Calculated properties

## Mo5P3 (I4/mcm)
r²SCAN+rVV10 results
E_form: -0.38 eV atom⁻¹

## AlGeMnTh (Cmcm, No. 63)
r²SCAN results
E_form: -0.53 eV atom⁻¹